1. HfTaVC2 (R3m, No. 160), Si on the C site (Si_C) (next to 3 Ta and 3 V), 1/14 substitution: r2SCAN+SOC density of states N(E) averaged over approximately E_F ± 0.4 eV 0.455 states/eV per atom
2. Cu3SbSe4 (I-42m), Si substituting for Cu (site 2 of 2), 1 in 24: PBEsol density of states N(E) averaged over approximately E_F ± 0.4 eV 0.411 states/eV per atom
3. YGa5Al (P4/mmm, No. 123), Ca on the Y site (Ca_Y), x_Ca = 16.7%: r2SCAN (remark: doubtful: the k-mesh, or the interpolation on it, may be too coarse) density of states N(E) averaged over approximately E_F ± 0.4 eV 0.324 states/eV per atom
4. MnPd9Ga2 (P4/mmm), neutral Pd vacancy (site 3 of 4), 48-atom cell: r2SCAN+rVV10 (remark: not the ground state) density of states N(E) averaged over approximately E_F ± 0.4 eV 0.719 states/eV per atom, spin polarization around the Fermi energy -1.57 %, highest spin moment of any atom 4.220 μB
5. HfZrMnFe (F-43m, No. 216), neutral Zr on the Mn site (Zr_Mn), 32-atom simulation cell: r2SCAN density of states N(E) averaged over approximately E_F ± 0.4 eV 0.769 states/eV per atom, spin polarization around the Fermi energy 8.31 %, cell spin magnetic moment 0.551 μB, highest spin moment of any atom 0.388 μB
6. Ba4Al (I4/m, No. 87): r2SCAN+SOC density of states N(E) averaged over approximately E_F ± 0.4 eV 1.006 states/eV per atom
7. Pt2CuAl (P4/mmm, No. 123): r2SCAN+D3(BJ)+SOC density of states N(E) averaged over approximately E_F ± 0.4 eV 0.210 states/eV per atom
8. AgP2F12 (P-1, No. 2): r2SCAN+D3(BJ) (remark: doubtful: the average over energy may be far from the value at the Fermi level itself, and can even change the other way) density of states N(E) averaged over approximately E_F ± 0.4 eV 0.197 states/eV per atom
9. WAlO4 (Cmmm), Br substituting for W, 1 in 4: PBEsol (remark: doubtful: the average over energy may be far from the value at the Fermi level itself, and can even change the other way) density of states N(E) averaged over approximately E_F ± 0.4 eV 0.223 states/eV per atom
10. La2Ir4CuGa3 (P-4m2, No. 115), neutral La on the Ga site (La_Ga) (4-fold site), 30-atom simulation cell: r2SCAN+D3(BJ)-ATM density of states N(E) averaged over approximately E_F ± 0.4 eV 0.399 states/eV per atom
11. Ca8Mg3Zn3 (Amm2): GAM density of states N(E) averaged over approximately E_F ± 0.4 eV 0.762 states/eV per atom
12. Ti2IrPdCu2Al2 (P-4m2), Au substituting for Pd, 1 in 4: r2SCAN density of states N(E) averaged over approximately E_F ± 0.4 eV 0.483 states/eV per atom
13. CrCo3Rh5 (Imm2, No. 44): PBEsol (remark: doubtful) density of states N(E) averaged over approximately E_F ± 0.4 eV 1.274 states/eV per atom, spin polarization around the Fermi energy -19.63 %, highest spin moment of any atom 1.208 μB, formation energy referenced to the I4/mmm phases of CrRh8 and CrCo8 29.85 meV atom⁻¹
14. Cr4AgZnSe8 (F-43m, No. 216): r2SCAN density of states N(E) averaged over approximately E_F ± 0.4 eV 0.306 states/eV per atom, spin polarization around the Fermi energy 48.84 %, highest spin moment of any atom 3.029 μB
15. Ag7Al (P4/mmm, No. 123): HSE06 (remark: doubtful) density of states N(E) averaged over approximately E_F ± 0.4 eV 0.257 states/eV per atom
16. Ta3InB2 (P63/mmc), neutral Ta vacancy (6-fold site), 36-atom cell: LDA density of states N(E) averaged over approximately E_F ± 0.4 eV 0.381 states/eV per atom